Computed values

r²SCAN gives YZrF6 (Fm-3m) (+1.5% uniaxial strain along [110]) a softest optical mode frequency at q = 0 (negative if unstable) of 49.74 cm^-1.
PBEsol gives orthorhombic YSc2InN4 (Pmm2, No. 25) a softest optical mode frequency at q = 0 (negative if unstable) of 103.2 cm^-1.
PBEsol predicts that tetragonal Rb2Na2SeTe (P4mm, No. 99) has a softest optical mode frequency at q = 0 (negative if unstable) of 53.41 cm^-1, an average electronic part of the relative permittivity of 4.202 and a n_avg (long-wavelength limit, mean over directions) of 2.050.
SevenNet-0 (machine-learned potential) gives monoclinic LuScN2 (C2/m, No. 12) a softest optical mode frequency at q = 0 (negative if unstable) of 96.16 cm^-1.